triclinic cupric selenite (P-1, no. 2); r2SCAN; hull distance: 0.0 meV/atom; cohesive energy per atom: 3.78 eV per atom; theoretical density: 4.67 g/cm^3
orthorhombic NiCo<sub>2</sub>Ti<sub>6</sub> (Fmmm, no. 69); r2SCAN; elastic constant C<sub>11</sub>: 232 GPa; elastic constant C<sub>12</sub>: 104 GPa; elastic constant C<sub>13</sub>: 99.8 GPa; elastic constant C<sub>22</sub>: 203 GPa; elastic constant C<sub>23</sub>: 104 GPa; elastic constant C<sub>33</sub>: 233 GPa